Simulation summary

| Crystal | Space group | System | Theory | Remark | DOS near E<sub>F</sub> (about ±0.4 eV) [states/eV per atom] |
|---|---|---|---|---|---|
| Ta2NbSi6 | C222 | Hf substituting for Nb, 1 in 4 | DFT-PBEsol | - | 0.304 |
| body-centered cubic Au | - | - | r2SCAN+D4 | - | 0.270 |
| Ga<sub>2</sub>PSb | P3m1 | Mg on the Ga site (Mg<sub>Ga</sub>) (next to 3 P and 1 Sb), 1 out of 18 | DFT-r2SCAN | - | 0.102 |
| tetragonal LaC<sub>2</sub> | I4/mmm | neutral interstitial H (H<sub>i</sub>), periodic cell with 24 atoms | DFT-PBE | - | 0.325 |
| Ti<sub>5</sub>Ge<sub>3</sub> | P6<sub>3</sub>/mcm | neutral Ti vacancy (V<sub>Ti</sub>) (8-fold site), periodic cell with 32 atoms | DFT-PBE | - | 0.750 |
| MgY<sub>2</sub>Ge<sub>2</sub> | P4/mbm | - | DFT-PBEsol | - | 0.322 |
| β-Nb<sub>2</sub>N | P-31m | - | DFT-PBE | - | 0.429 |
| AlBSb<sub>2</sub> | R3m | neutral B-on-Al antisite defect (B<sub>Al</sub>), periodic cell with 28 atoms | DFT-PBEsol | - | 0.075 |
| Co<sub>3</sub>S<sub>4</sub> | I4<sub>1</sub>/amd | neutral Co interstitial (Co<sub>i</sub>), periodic cell with 28 atoms | DFT-r2SCAN | - | 0.556 |
| Ti<sub>2</sub>SeS | Imm2 | Nb on the Ti site (Nb<sub>Ti</sub>), 1 out of 16 | DFT-r2SCAN | doubtful: the average over energy may be far from the value at the Fermi level itself, and can even change the other way | 0.310 |
| Y<sub>3</sub>Ag<sub>3</sub>PbSi<sub>2</sub> | P-6 | - | DFT (LDA) | doubtful: the average over energy may be far from the value at the Fermi level itself, and can even change the other way | 0.239 |
| Nb<sub>4</sub>AsP<sub>3</sub> | C2 | Hf on the Nb site (Hf<sub>Nb</sub>) (site 2 of 3), x_Hf = 25% | r2SCAN+rVV10 | - | 0.417 |